We ran PBEsol on Ru2Bi3ScO9 [C2/m, #12] and found that its avg. NN distance at the Ru site (6 neighbors) is 1.996 angstrom.
We ran r2SCAN on ordered K0.5Rb0.5CdRuCl6 [C2, #5] and found that its avg. NN distance at the Ru site (6 neighbors) is 2.368 angstrom.